{"formula": "TaNb₃As₂P₂", "sg": "Cm, no. 8", "xc": "DFT (PBEsol)", "volume [Å³/atom]": 16.3}
{"formula": "Mo₃Rh", "sg": "Immm, no. 71", "xc": "MACE-MPA-0 (machine-learned potential)", "remark": "without LO-TO splitting", "top optical phonon [cm-1]": 169}
{"formula": "In6NP2As3", "sg": "P3m1", "case": "+2% biaxial strain in the (0001) plane, other dimensions held", "xc": "PET-OMAD-S (machine-learned potential)", "energy relative to the unstrained cell [meV/atom]": 8.851, "mean in-plane stress, positive in tension [GPa]": 2.693}
{"formula": "In4GaAl3Sb8", "sg": "P-4m2", "xc": "DFT (PBEsol)", "shear modulus (Hill average) [GPa]": 24.62, "Young's modulus (Hill average) [GPa]": 63.07, "elastic constant C11 [GPa]": 85.88, "elastic constant C12 [GPa]": 21.79, "elastic constant C13 [GPa]": 36.72}